DFT results

We ran PET-OMat-S+D3(BJ) (machine-learned potential) on orthorhombic zirconium tin telluride (ZrSnTe$_4$) (Cmc2$_1$) and found that its bulk elastic modulus is 32 GPa.

When CH3Br (P21/c) is calculated with rVV10 (remark: doubtful), the directionally averaged hole effective mass (harmonic mean) is 2.972 m0.

When cubic Sr-Au-In compound Sr$_2$Au$_6$In (Fm$\bar{3}$m) is calculated with DFT (PBEsol) (remark: doubtful), the density of electronic states g(E) within roughly 0.2 eV on either side of the Fermi level is 0.251 states/eV per atom.

We ran HSE06+D3 on orthorhombic SeOH$_2$ (Pca2$_1$) (at p = 4.5 GPa) and found that its theoretical E$_g$ (direct) is 3.135 eV.

When Ca2WInO6 (Fm-3m) is calculated with LDA (VWN) (remark: doubtful: the average over energy may be far from the value at the Fermi level itself, and can even change the other way), the density of electronic states g(E) within roughly 0.2 eV on either side of the Fermi level is 0.707 states/eV per atom.

We ran HSE12s on MgAg2MoSe4 (I-4) (remark: not the ground state) and found that its total magnetic moment per atom is 0.25 Bohr magnetons per atom.

We ran sX-LDA on monoclinic strontium calcium silver oxide (SrCaAg$_2$O$_4$) (C2/c) and found that its theoretical VBM–CBM gap is 1.51 eV.

We ran SevenNet-l3i5 (machine-learned potential) on rhombohedral Co-Ru-Ni compound Co$_2$Ru$_2$Ni$_3$ (R3m) and found that its G$_{VRH}$ is 79.61 GPa, its E$_{Hill}$ is 209.9 GPa, its C$_{11}$ is 333.6 GPa, its C$_{12}$ is 135.2 GPa, its C$_{13}$ is 111.7 GPa and its C$_{33}$ is 346.7 GPa.

We ran r2SCAN meta-GGA on trigonal sodium lithium zinc telluride (NaLiZnTe$_2$) (P3m1) and found that its mean atomic volume is 26.2 Å^3/atom.

We ran DFT (PBEsol) on monoclinic Ni-Pd-Pt-Ga compound Ni$_3$PdPt$_4$Ga$_4$ (Cm) and found that its mean atomic volume is 13.6 Å^3/atom.

We ran HSE06+D3 on orthorhombic C$_2$N$_2$Te (Cmce) (at p = 3 GPa) and found that its conduction-band effective mass is 0.78 m0.

When GeSi4C5 (P3m1) is calculated with GFN1-xTB (tight binding), the mean atomic volume is 11.5 Å^3/atom.

When orthorhombic titanium molybdenum arsenide (TiMoAs$_2$) (Pmc2$_1$) (+2% [001] uniaxial strain, lateral dimensions fixed) is calculated with WC, the density of electronic states g(E) within roughly 0.2 eV on either side of the Fermi level is 0.479 states/eV per atom.

We ran WC on orthorhombic Au-Pd compound AuPd$_3$ (Cmmm) and found that its density of electronic states g(E) within roughly 0.2 eV on either side of the Fermi level is 1.486 states/eV per atom and its mean magnitude of the group velocity on the Fermi surface is 2.762 10⁵ m/s.

We ran DFT-LDA on tetragonal La-Cu compound La$_3$Cu$_2$ (I4/mmm) (remark: doubtful: it includes the strain energy of another functional's geometry) and found that its formation energy from the elements is -0.04 eV per atom.

We ran PBE0 on Pb3ZnTe4 (P-43m) and found that its theoretical E$_g$ (direct) is 1.971 eV.

We ran DFT-LDA on orthorhombic Ru-Ag-Cu compound Ru$_2$AgCu$_3$ (Amm2) and found that its density of electronic states g(E) within roughly 0.2 eV on either side of the Fermi level is 1.141 states/eV per atom.

When monoclinic Ag$_2$Te$_2$S (C2/m) (uniaxial strain ∥ [010]: +1.5%) is calculated with r2SCAN meta-GGA, the density of electronic states g(E) within roughly 0.2 eV on either side of the Fermi level is 0.441 states/eV per atom, the strain energy per atom is 0.476 meV atom⁻¹ and the uniaxial stress (tension positive) is 0.364 GPa.

When 1T-Sc$_2$CCl$_2$ is calculated with DFT-LDA, the conduction-band effective mass is 0.51 m0.

Experimentally, unstrained Zn2In2S5 (hexagonal, polytype III_a, R3m) has c = 46.27 Å. When rhombohedral zinc indium sulfide (Zn$_2$In$_2$S$_5$) (R3m) (biaxial ε$_∥$ = -1.5%, (11$\bar{2}$0) plane) is calculated with HSE06+D3, the cell length c is 44.69 Å, the D$_{calc}$ is 4.474 g/cm3, the mean distance to the closest neighbouring atom is 2.370 Å, the minimum first-shell distance around S is 2.229 Å, the maximum first-shell bond length around sulfur is 2.575 Å and the strain along the (11$\bar{2}$0) plane normal is 1.361 %.

We ran PET-OMat-S (machine-learned potential) on monoclinic sodium gold telluride (NaAuTe$_2$) (C2/m) and found that its mean atomic volume is 32.9 Å^3/atom.

When hexagonal cesium strontium antimonide (CsSrSb) (P6$_3$/mmc) is calculated with r2SCAN meta-GGA, the directionally averaged hole effective mass (harmonic mean) is 0.187 m0, the G$_{VRH}$ is 17.30 GPa, the E$_{Hill}$ is 42.02 GPa, the C$_{11}$ is 49.23 GPa and the C$_{12}$ is 17.51 GPa.

When tetragonal molybdenum zirconium nitride (Mo$_4$ZrN$_4$) (I4/m) is calculated with PET-OMat-S (machine-learned potential), the lowest zone-center optical phonon frequency (negative if imaginary) is -86.19 cm⁻¹.

We ran DFT (PBEsol) on triclinic silver gold sulfide (Ag$_3$AuS$_6$) (P1) (remark: doubtful: two programs disagree under PBEsol) and found that its formation energy from the elements is 0.15 eV per atom.